Calculations on Cu<sub>6</sub>MnWSe<sub>8</sub> (F-43m, #216) with r2SCAN+rVV10 yield a net moment of 0.19 μB/atom.

With DFT (r2SCAN), we obtain for Ti<sub>2</sub>NbCo<sub>3</sub> (Imma, #74) a net moment of 0.63 μB/atom.

Calculations on Ag<sub>3</sub>AsSe<sub>4</sub> (Pmn2<sub>1</sub>, #31) with DFT (r2SCAN) yield a net moment of 0.00 μB/atom.

With r2SCAN+D4, we obtain for TiGeTe<sub>4</sub> (P2/m, #10) a net moment of 0.00 μB/atom.

With DFT (r2SCAN), we obtain for Mn2Zn5Ga (Pbam) a net moment of 0.00 μB/atom.

With r2SCAN+rVV10, we obtain for Cs<sub>3</sub>(O<sub>2</sub>)<sub>2</sub> (P-1, #2) (remark: the magnetic order is undecided) a net moment of 0.14 μB/atom.

With r2SCAN+U, we obtain for In<sub>11</sub>GaW<sub>12</sub>O<sub>48</sub> (Cmmm, #65) (remark: the magnetic order is undecided) a net moment of 0.00 μB/atom.

With DFT (r2SCAN), we obtain for Sc<sub>5</sub>Ge<sub>3</sub> (P6<sub>3</sub>/mcm, #193) a net moment of 0.00 μB/atom.

With DFT (r2SCAN), we obtain for MnGe<sub>15</sub>Te<sub>8</sub>Se<sub>8</sub> (P1, #1) a net moment of 0.00 μB/atom.

With DFT (r2SCAN), we obtain for Mn<sub>4</sub>Ni<sub>15</sub>Pd (P4/mmm, #123) a net moment of 1.26 μB/atom.

With DFT (r2SCAN), we obtain for Ba8Sr8Ca8Mo7TeO48 (F-43m) a net moment of 0.00 μB/atom.

With r2SCAN+U+rVV10, we obtain for Mg<sub>3</sub>FeO<sub>4</sub> (C2/m, #12) a net moment of 0.00 μB/atom.

With DFT (r2SCAN), we obtain for La<sub>5</sub>N<sub>4</sub>F (Immm, #71) a net moment of 0.00 μB/atom.

Calculations on Bi3Ge6MoO18 (P3) with DFT (r2SCAN) (remark: the magnetic order is undecided) yield a net moment of 0.11 μB/atom.

Calculations on orthorhombic lithium indium sulfide with r2SCAN+rVV10 yield a net moment of 0.00 μB/atom.

Calculations on Hf2ZrB6 (P6/mmm) with DFT (r2SCAN) yield a net moment of 0.00 μB/atom.

With DFT (r2SCAN), we obtain for GaSe<sub>2</sub> (P-1, #2) a net moment of 0.00 μB/atom.

Calculations on sillenite-type Bi<sub>12</sub>GaO<sub>20</sub> with r2SCAN+rVV10 yield a net moment of 0.00 μB/atom.

Calculations on Ta<sub>2</sub>V<sub>3</sub>Os (R-3m, #166) with DFT (r2SCAN) yield a net moment of 0.00 μB/atom.

With DFT (r2SCAN), we obtain for HfZr<sub>2</sub>Ge<sub>2</sub> (P4/mbm, #127) a net moment of 0.00 μB/atom.

Calculations on OsSbTe (P2<sub>1</sub>/c, #14) with hybrid DFT (HSE06) yield a net moment of 0.00 μB/atom.

With DFT (r2SCAN), we obtain for K<sub>5</sub>La<sub>4</sub>Si<sub>4</sub>O<sub>16</sub>F (I-4, #82) a net moment of 0.00 μB/atom.

Calculations on CoIr2Te6 (C2/m) with DFT (r2SCAN) yield a net moment of 0.00 μB/atom.

Calculations on Mg7In8CrF40 (P-1) with DFT (r2SCAN) (remark: the magnetic order is undecided) yield a net moment of 0.07 μB/atom.